At the drift-diffusion with HSE06 capture coefficients and radiative matrix elements level, 8-nm-thick Ba-doped Ga18In18N36 shows a log₁₀ of the internal quantum efficiency at a current density of 10 A/cm² of -1.95 %.

According to drift-diffusion with HSE06 capture coefficients and radiative matrix elements, 8-nm-thick Ca-doped Al1Ga18In17N36 has a log₁₀ of the internal quantum efficiency at a current density of 10 A/cm² of 1.89 %.

At the drift-diffusion with HSE06 capture coefficients and radiative matrix elements level, Ca in 10 nm of Al3Ga25In8N36 shows a log₁₀ of the internal quantum efficiency at a current density of 10 A/cm² of 1.93 %.